Calculated properties

We ran HSE06 on a Si vacancy near the interface of nitrided SiO2 on the polar faces of 4H-SiC (3.2 Å into the 4H-SiC from interface 1, the Si face, (0001), of 4H-SiC against nitrided SiO2, at a site bonded to 4 C) (remark: one site in one model; the defect moves or rebonds away from this site; its rebonding leaves an atom further out short of a bond; a broken-symmetry spin state; this method missed its lab check) and found that its vertical transition level for charge 0 to +1 above the VBM of 4H-SiC is 1.37 eV, its structural relaxation energy after vertical charging, q = 0 to q = +1 is 0.43 eV and its ΔQ = (Σ mi ΔR_i²)^½ between charge states +1 and 0 is 1.3 amu^½ Å.